Calculations on NbFe4Au [F-43m, No. 216] with r²SCAN yield a Nb 4d PDOS per atom integrated over occupied states of 4.4, an E_F-referenced center of mass of the occupied Nb 4d partial DOS of -2.60 eV, a Fe 3d PDOS per atom integrated over occupied states of 6.8, an E_F-referenced center of mass of the occupied Fe 3d partial DOS of -2.61 eV, an Au 5d PDOS per atom integrated over occupied states of 9.6 and an E_F-referenced center of mass of the occupied Au 5d partial DOS of -5.37 eV.
With r²SCAN, we obtain for SrPt2In [Pmma, No. 51] a N(E_F) of 0.46 per eV per atom.
With r²SCAN, we obtain for Ir2Te3 [R-3c, No. 167] a L* of 74, a CIELAB a* of -1, a CIE 1976 b* coordinate of -4 and a chroma in the CIE L*a*b* colour space of 4.
Calculations on Sr6Pt(CN2)2N3 [P2_12_12, No. 18] with r²SCAN yield a rate of change of the band gap with pressure of -10.4 meV/GPa, a calculated ∂E_g/∂(ln V) of 0.66 eV, a calculated logarithmic volume derivative of the minimum direct bandgap of 0.00 eV, a d ln M/d ln V of 0.24 and a modulus of hydrostatic compression of 63.5 GPa.